With DFT-PBEsol, we obtain for cubic MnCoCuPb intermetallic (No. 216) a ΔE_f of 0.35 eV/atom.